Calculated properties

Crystal	Case	Method	Remark	Result
unsupported (101) nanosheet comprising 8 cationic layers of orthorhombic Pca21-Hf₀.₅Zr₀.₅O₂	polar axis c, Hf and Zr in alternate planes, with 1 H2O taken up on each face and 1 × (H⁺ taken off on the positive face and H⁺ added on the negative face) per 37 Å² cell	r2SCAN+rVV10	not checked against measurements	mean cation–O bond length for 2-coordinate O on the positively polarized surface 2.02 Å; average q_Bader of O bound to 2 cations (P+ face) -1.28 e; mean cation–O bond length for 3-coordinate O on the positively polarized surface 2.17 Å; average q_Bader of O bound to 3 cations (P+ face) -1.33 e; mean metal–OH distance for OH bonded to 2 metal atoms at the positive polar face 2.22 Å; mean Bader charge of μ_2-OH on the face at the positive end of the polarization -0.70 e
a free-standing (100) film of 6 cation layers cut from polar orthorhombic (Pca21) ZrO2	polar axis c, 1×2 cell, bare	r2SCAN+rVV10	not checked against measurements	average surface M–O_2c bond length 2.02 Å; average Bader charge of surface O_2c -1.27 e; average surface M–O_3c bond length 2.10 Å; average Bader charge of surface O_3c -1.32 e; average surface M–O_4c bond length 2.24 Å; average Bader charge of surface O_4c -1.35 e